Simulation summary

Calculations on La<sub>6</sub>Cu<sub>6</sub>O<sub>17</sub> (C2/m) with r2SCAN+rVV10 yield a formation energy of -2.28 eV atom⁻¹.
Calculations on tetragonal Na<sub>3</sub>PS<sub>4</sub> with r²SCAN yield a formation energy of -1.06 eV atom⁻¹.
With r²SCAN, we obtain for Zr<sub>2</sub>Be<sub>2</sub>Pb (P4/mbm) a formation energy of -0.25 eV atom⁻¹.
With r²SCAN, we obtain for Ca<sub>5</sub>Au<sub>3</sub> (I4/mcm) a formation energy of -0.71 eV atom⁻¹.
Calculations on Ba2RuO5 (I4mm) with r²SCAN yield a formation energy of -2.06 eV atom⁻¹.
Calculations on Sc<sub>5</sub>Ti<sub>3</sub>N<sub>8</sub> (R-3m) with GGA-PBEsol yield a formation energy of -2.03 eV atom⁻¹.
With r²SCAN, we obtain for cubic Y<sub>2</sub>O<sub>3</sub> (Ia-3) (ISPIN = 1) a formation energy of -3.87 eV atom⁻¹. Experiment gives Y2O3 (Ia-3) a formation enthalpy of -3.9494 eV/atom (298 K).
With r²SCAN, we obtain for Y<sub>12</sub>Co<sub>5</sub>Hg (Immm) a formation energy of -0.14 eV atom⁻¹.